Calculated properties

Within DFT (r2SCAN), Ag3SbTe4 (C2/m) is found to have an energy of formation of -0.07 eV per atom.